{"compound": "wurtzite GaN", "space_group": "P63mc", "system": "Bi on Ga's site, neutral", "method": "DFT-r2SCAN", "on-site IFC of Bi (softest axis) [eV/Å²]": 18.3, "middle eigenvalue of the on-site force-constant matrix of Bi [eV/Å²]": 18.9, "on-site spring constant k_max of bismuth in the direction of greatest stiffness [eV/Å²]": 18.9}